DFT results

Compound; Symmetry; Method; Compression modulus [GPa]
Pt1 Sb2 Sr1; No. 63; r²SCAN+rVV10; 71
LiSrAlF6; P-31c; r2SCAN; 66
Ba3 Bi6 Ca1 Mg5; No. 8; r2SCAN; 34
As2 Ca3 Li2 Mg3 Na1 Sb1 Te3; No. 157; r2SCAN; 41
As1 Ge3 Si3; No. 62; r2SCAN; 72
α-manganese monoselenide; -; r²SCAN+U; 71
C1 Mg1 N2 V2; No. 194; PBEsol; 258
Al2 Ge1 N4 Zn1; No. 82; r2SCAN; 201
Lu5Y5Ni4Pt4Au2Sn2Bi4Sb4; I-4; r2SCAN; 96
Cs1 S3 Sn2 Tl1; No. 5; r²SCAN+rVV10; 18
Ac1 O3 Tl1; No. 11; r2SCAN; 88
Li2 Mg2 Si1 Te1; No. 166; r2SCAN; 42
As1 Cd2 In1 S2; No. 36; r²SCAN+rVV10; 60
ZnGaAl2; R-3m; r²SCAN+rVV10; 85
Mg1 Sb1 Sc1; No. 129; r2SCAN; 57
Cd3 La1 Pd2; No. 191; r2SCAN; 89
C2 Ti1 V1; No. 59; PBEsol; 298
Ag3 Co1 Mn1 Ni1 O6; No. 5; r²SCAN+U; 160
NiGeO3; Pbca; r²SCAN+U; 135
BiIn2S4; Imma; r²SCAN+rVV10; 61
Ga10 Sn13 Sr4; No. 217; PBEsol; 47
Bi1 Li1 Se2; No. 227; r2SCAN; 40
MgCo2O4; Imma; r2SCAN; 196
Ge1 O4 Ti1; No. 13; r2SCAN; 248
Mn2 O6 Ti1; No. 136; r2SCAN; 246
B1 O4 Sc1 Sr1; No. 62; r2SCAN; 121
Cu4 Ga9 Mn2; No. 164; r2SCAN; 93
Ge1 Hg2 Te4; No. 7; r²SCAN+rVV10; 32
Li3Mn5Ni5Ge5; Pmmn; r2SCAN; 101
LuAgMg2S4; Cmmm; r²SCAN+rVV10; 81
Au3 Se4 Ta1; No. 215; r²SCAN+rVV10; 35
Ga1 S3 Sc1; No. 169; r2SCAN; 28